DFT results

- adsorbate-free W(110), C atom (in CH3O2S; bonded to 3 H and S) of reacted MeSO3H (split into CH3O2S (on W) and OH (on W)), coverage 0.88 per nm²: PBEsol ΔSCF on r2SCAN+rVV10 geometries (remark: its lab check passed, but had no case like this; other products may be lower) binding energy of the C 1s photoemission line (zero at the Fermi level, calibrated using one measured line) 285.16 eV
- gas-phase ion-pair formation e⁻ + HfCp2(NH2)2 → HfCp2(NH2)⁺ + NH2⁻ + e⁻: B2GP-PLYP-D3(BJ)//ωB97X-D3(BJ) (remark: not checked against measurements) thermodynamic threshold (T = 0 K) 8.37 eV
- gas-phase abstraction Ru(CH2CHCHCH2)(PhEt) + Cl → Ru(cyclo[C(CH2CH2)CHCHCHCHCH])(CH2CHCHCH2) + HCl, PhEt: ethylbenzene: PW6B95-D3(BJ)//ωB97X-D3(BJ) (remark: the same calculation in ωB97M-V missed its lab check on transition metals' reaction enthalpies) heat of reaction ΔH at 298 K -10.3 kJ mol⁻¹
- HfFCl2 → HfFCl + Cl (gas phase): ωB97M-V//ωB97X-D3(BJ) (remark: not checked against measurements) dissociation energy at 0 K 5.09 eV
- isolated neutral Rh–Hg diatomic system, lowest electronic state found, spin-unrestricted: scalar-relativistic r2SCAN S² expectation value at an internuclear distance of 0.9 Å 0.77, S² expectation value at an internuclear distance of 1 Å 0.84, S² expectation value at an internuclear distance of 1.1 Å 8.76, S² expectation value at an internuclear distance of 1.2 Å 2.17, S² expectation value at an internuclear distance of 1.3 Å 1.32, S² expectation value at an internuclear distance of 1.4 Å 0.84
- the gas-phase dissociative ionization e⁻ + WOS2 → WS2 + O⁺ + 2 e⁻: CCSD(T)//ωB97X-D3(BJ) (remark: not checked against measurements; some of this molecule's thresholds have a large triples correction; a ground state's spin is unsure) thermodynamic threshold (T = 0 K) 20.09 eV
- the reaction WCl5* → WCl4* + Cl* on Si-terminated tetragonal WSi2(112) precovered with 14.5 Si per nm², 1.24 nm² cell: rev-vdW-DF2 (remark: this method puts whole depositions too far uphill; the surface itself rearranges; an adsorbed state may be short-lived; the search may have missed a lower arrangement of the layer) energy of reaction with all species adsorbed separately -0.83 eV
- abstraction reaction YCl3 + SiH3 → YCl2 + SiH3Cl in the gas phase: ωB97M-V on a saddle from the learned potential OrbMol-v2 (remark: not checked against measurements; DFT didn't confirm this saddle) TS electronic energy relative to isolated reactants (doublet surface) 3.7 kJ mol⁻¹
- TiO2 (anatase, (101) surface, no adsorbates), ordered monolayer of the thiol C10H5F17S (R-SH → RS* + H*, R = 1H,1H,2H,2H-perfluorodecyl, H* on a surface anion), 3.45 molecules per nm², 2 per cell: BEEF-vdW on rev-vdW-DF2 geometries (remark: this kind of calculation missed its lab check; such changes were mostly too negative; protons moved, so the layer isn't quite the equation's product) change in work function after coating, taken as the vacuum-level step with band bending neglected 0.31 eV
- stack of amorphous Al2O3 on ZnO(11-20), interface 2: TASK (remark: one small model of the interface; the same calculation in HSE06 missed its lab check) VBO (VBM of ZnO minus VBM of amorphous Al2O3) 0.80 eV, ΔE_C = E_C(a-Al2O3) − E_C(ZnO) 3.11 eV
- alpha-quartz SiO2 [P3221], Cu on Si's site, charge 0, spin 3/2, about C2 symmetry, nucleus: Cu with 4 O at 1.78 to 1.79 Å, part of the defect and with the most spin: DD-PBE0 on HSE06 geometries (remark: transition-metal guests' couplings missed their lab check; the orbital term is left out, and may be large) ⁶³Cu anisotropic HFCC T with A∥ = A_iso + 2T 13.2 MHz
- Mo(CH3)Cl* dissociation to Mo(CH3)* + Cl* at the (321) surface of molybdenum: r2SCAN+rVV10//rev-vdW-DF2 (remark: the same calculation in rev-vdW-DF2 missed its lab check) E_TS − E_IS, with the adsorbed reactant as initial state 0.06 eV
- *CH3NH → *CH2NH + *H on TaSi2(10-12) (Si-terminated): harmonic transition-state theory on RPBE//rev-vdW-DF2 log10 of the rate constant of the forward reaction in s⁻¹ at 200 °C -3.8, log10 of the rate constant of the forward reaction in s⁻¹ at 300 °C -0.9, log10 of the rate constant of the forward reaction in s⁻¹ at 400 °C 1.1
- Ge(SiH3)(OH)2-SiH3 cluster model of SiGe in the second intermediate state of germanium–silicon bond scission by NH2O⁻ in water, 3 further explicit waters, etchant at 1 mol/L, associative path; at this point: with the bond broken and a new group on the center: B3LYP-D4/C-PCM Ge–Si distance to the leaving group 4.037 Å
- SiH3Cl adsorbed on Si-terminated NiSi2(111) precovered with 2.6 dmap per nm², 1.54 nm² cell, dmap: 1-dimethylamino-2-propoxide: rev-vdW-DF2 (remark: this method missed its lab check on clean surfaces; an adsorbed state may be short-lived) adsorption energy E_ads (negative = bound) -0.51 eV
- the gas-phase reaction Pb(OEt)2 → PbH(OEt) + MeCHO: PBE0-D3(BJ) (remark: not checked against measurements; the saddle lies below the separated products) single-step barrier height in enthalpy at 298 K 101.7 kJ mol⁻¹, ΔS‡ (298 K, 1 bar), one step -8 J/(mol K)